[PBEsol on HSE06 geometries] InGaZnO4 (IGZO) [P2/m], point defect Li(Zn), Ga and Zn ordered in rows, charge 0, spin 1/2, about C1 symmetry, nucleus: Ga with 4 O at 1.84 to 1.87 Å, 2.66 Å from the atom with the most spin (remark: the isotropic part lacks core polarization): isotropic ⁶⁹Ga hyperfine coupling a = -20.6 MHz, axial ⁶⁹Ga hyperfine coupling b (A∥ = a + 2b) = -0.04 MHz
[PBEsol on HSE06 geometries] hexagonal gallium(III) nitride, point defect Vac(Ga), charge -2, spin 1/2, about Cs symmetry, nucleus: Ga with 4 N at 1.92 to 1.96 Å, 1.92 Å from the atom with the most spin, mean of 2 alike (remark: the isotropic part lacks core polarization): isotropic ⁶⁹Ga hyperfine coupling a = -73.9 MHz, axial ⁶⁹Ga hyperfine coupling b (A∥ = a + 2b) = 1.08 MHz
[r2SCAN on HSE06 geometries] β-gallium(III) oxide [C2/m], point defect W(Ga), charge +2, spin 1/2, on the Ga site with 6 O at a mean 2.00 Å, about Cs symmetry, nucleus: Ga with 4 O at 1.82 to 1.89 Å, 3.38 Å from the atom with the most spin, mean of 2 alike (remark: the isotropic part lacks core polarization; in a test radical the isotropic part was over 25% off the all-electron value): isotropic ⁶⁹Ga hyperfine coupling a = 93.2 MHz, axial ⁶⁹Ga hyperfine coupling b (A∥ = a + 2b) = 3.66 MHz
[PBEsol on HSE06 geometries] zinc-blende gallium(III) phosphide, Vac(Ga)-Vac(P), charge -1, spin 1/2, about Cs symmetry, nucleus: Ga with 4 P at 2.36 to 2.38 Å, 3.73 Å from the atom with the most spin, mean of 2 alike (remark: this charge is never the stable one; the isotropic part lacks core polarization): isotropic ⁶⁹Ga hyperfine coupling a = 41.5 MHz, axial ⁶⁹Ga hyperfine coupling b (A∥ = a + 2b) = 1.97 MHz